## Cl-decorated Σ3(110) twist GB in bcc-Mo, solute coverage of 1.19 nm⁻²
r2SCAN meta-GGA results
remark: this method missed its lab check
E_seg at the most stable site (reference: most stable site in bulk Mo, negative = bound): -0.61 eV